Calculated properties

crystal & symmetry & case & method & remark & result \\
\hline
Cu$_3$Zn$_2$ intermetallic & R$\bar{3}$m, No. 166 & ε$_{biax}$ = +4.5% in the (0001) plane, all other strains zero & PET-OMAD-S (machine-learned potential) & - & energy difference ΔE with respect to the unstrained lattice 37.11 meV atom⁻¹; mean in-plane stress σ$_∥$ (positive = tensile) 9.616 GPa \\
Fe$_3$NiB$_2$ (iron nickel boride) & Fmm2, No. 42 & shear strain of +3.38% between the [001] and [100] directions & PET-OMat-S (machine-learned potential) & - & energy difference ΔE with respect to the unstrained lattice 3.740 meV atom⁻¹; shear stress 3.997 GPa \\
SiO2 & C2/c & +1.6% biaxial strain in the (010) plane, other dimensions held & AM05 & - & energy difference ΔE with respect to the unstrained lattice 1.765 meV atom⁻¹; mean in-plane stress σ$_∥$ (positive = tensile) 1.522 GPa \\
SiGe & R3m, No. 160 & under biaxial strain of +0.5% in the (0001) plane & DFT (r2SCAN) & - & energy difference ΔE with respect to the unstrained lattice 0.681 meV atom⁻¹; mean in-plane stress σ$_∥$ (positive = tensile) 1.015 GPa \\
Ga$_5$AlAs$_6$ (gallium aluminum arsenide) & Cm, No. 8 & under biaxial strain of -1.5% in the (001) plane & GFN1-xTB (tight binding) & - & energy difference ΔE with respect to the unstrained lattice 3.605 meV atom⁻¹; mean in-plane stress σ$_∥$ (positive = tensile) -1.806 GPa \\
tetragonal calcium titanium oxide perovskite & - & uniaxial strain ∥ [110]: -2% & PET-OMAD-S (machine-learned potential) & - & energy difference ΔE with respect to the unstrained lattice 3.973 meV atom⁻¹; uniaxial normal stress (compression negative) -5.913 GPa \\
RbZn4As3 & P4/mmm & +1.6% uniaxial strain along [110], other dimensions held & rev-vdW-DF2 & - & energy difference ΔE with respect to the unstrained lattice 1.075 meV atom⁻¹; uniaxial normal stress (compression negative) 0.924 GPa \\
Sr2AlTaO6 & P4/mmm & +1% biaxial strain in the (001) plane & DFT (PBEsol) & - & energy difference ΔE with respect to the unstrained lattice 2.759 meV atom⁻¹; mean in-plane stress σ$_∥$ (positive = tensile) 3.879 GPa \\
Cs2Tl2BrCl5 & I4mm & -3.6% uniaxial strain along [100], other dimensions held & PET-OMAD-S (machine-learned potential) & - & energy difference ΔE with respect to the unstrained lattice 4.143 meV atom⁻¹; uniaxial normal stress (compression negative) -1.128 GPa \\
half-Heusler TiCoSb & F-43m & -2.4% biaxial strain in the (111) plane & DFT (PBE) & - & energy difference ΔE with respect to the unstrained lattice 16.33 meV atom⁻¹; mean in-plane stress σ$_∥$ (positive = tensile) -6.393 GPa \\
Hf$_2$ZrTiN$_4$ (hafnium zirconium titanium nitride) & P2/m, No. 10 & under biaxial strain of -0.5% in the (001) plane & PET-OMat-S (machine-learned potential) & - & energy difference ΔE with respect to the unstrained lattice 0.729 meV atom⁻¹; mean in-plane stress σ$_∥$ (positive = tensile) -2.058 GPa \\
MgGa$_2$GeN$_4$ & Pmm2, No. 25 & under biaxial strain of +2% in the (001) plane & PBEsol+D3 & - & energy difference ΔE with respect to the unstrained lattice 5.405 meV atom⁻¹; mean in-plane stress σ$_∥$ (positive = tensile) 3.608 GPa \\
cubic double perovskite Ba$_2$BiSbO$_6$ & - & ε$_{biax}$ = +2.4% in the (001) plane, all other strains zero & PET-OMat-S+D3(BJ) (machine-learned potential) & - & energy difference ΔE with respect to the unstrained lattice 16.48 meV atom⁻¹; mean in-plane stress σ$_∥$ (positive = tensile) 6.448 GPa \\
GeBi$_2$Te$_4$ & R$\bar{3}$m, No. 166 & under biaxial strain of -1% in the (0001) plane & GFN1-xTB (tight binding) & - & energy difference ΔE with respect to the unstrained lattice 1.041 meV atom⁻¹; mean in-plane stress σ$_∥$ (positive = tensile) -0.597 GPa \\
In$_2$Ga$_2$SeTe$_3$ & Pmm2, No. 25 & shear strain of +3% between the [001] and [100] directions & MACE-MPA-0 (machine-learned potential) & - & energy difference ΔE with respect to the unstrained lattice 1.994 meV atom⁻¹; shear stress 0.757 GPa \\
In$_2$GaSb$_2$Bi & Imm2, No. 44 & -4.5% strain along [001], no Poisson relaxation & DFT (LDA) & doubtful & energy difference ΔE with respect to the unstrained lattice 13.93 meV atom⁻¹ \\
IrRh2 & P-3m1 & -0.8% biaxial strain in the (0001) plane & PET-MAD-S 1.6 (machine-learned potential) & - & energy difference ΔE with respect to the unstrained lattice 3.333 meV atom⁻¹; mean in-plane stress σ$_∥$ (positive = tensile) -4.899 GPa \\
ZrTi2N3 & C2/m & -1.2% biaxial strain in the (010) plane & CHGNet 0.3.0 (machine-learned potential) & - & energy difference ΔE with respect to the unstrained lattice 2.525 meV atom⁻¹; mean in-plane stress σ$_∥$ (positive = tensile) -3.291 GPa \\
TaNb$_3$As$_2$P$_2$ & Cm, No. 8 & under biaxial strain of +1.5% in the (010) plane & DFT (PBEsol) & - & energy difference ΔE with respect to the unstrained lattice 5.872 meV atom⁻¹; mean in-plane stress σ$_∥$ (positive = tensile) 4.032 GPa \\
SnSi3Ge4 & Amm2 & -3% biaxial strain in the (001) plane & DFT (PBE) & - & energy difference ΔE with respect to the unstrained lattice 17.44 meV atom⁻¹; mean in-plane stress σ$_∥$ (positive = tensile) -4.022 GPa \\
TiTa$_2$Al$_9$ intermetallic & Fmmm, No. 69 & ε$_{biax}$ = +1.5% in the (001) plane, all other strains zero & EAM (force field) & - & energy difference ΔE with respect to the unstrained lattice 4.016 meV atom⁻¹; mean in-plane stress σ$_∥$ (positive = tensile) 2.416 GPa \\
Ge2SiC & Cm & +1.5% uniaxial strain along [001] & PET-MAD-S 1.6 (machine-learned potential) & - & energy difference ΔE with respect to the unstrained lattice 2.232 meV atom⁻¹; uniaxial normal stress (compression negative) 2.901 GPa \\
InGaN$_2$ (indium gallium nitride) & Cm, No. 8 & uniaxial strain ∥ [001]: -3% & PET-OMat-S (machine-learned potential) & - & energy difference ΔE with respect to the unstrained lattice 8.920 meV atom⁻¹; uniaxial normal stress (compression negative) -6.743 GPa \\
CdZnSSe & Pmm2, No. 25 & uniaxial strain ∥ [001]: +1.6% & DFT (PBE) & - & energy difference ΔE with respect to the unstrained lattice 0.715 meV atom⁻¹; uniaxial normal stress (compression negative) 0.632 GPa \\